## PdTl₂Cl₆ (Fm3̄m)
optB88-vdW results
shear modulus (Hill average): 9.97 GPa
Young's modulus (Hill average): 26.11 GPa
elastic constant C11: 31.81 GPa
elastic constant C12: 18.29 GPa
elastic constant C44: 12.94 GPa

## IrCo₄Al₅ (P4/mmm)
DFT (PBEsol) results
lowest optical phonon at the zone centre (negative if imaginary): 87.47 cm⁻¹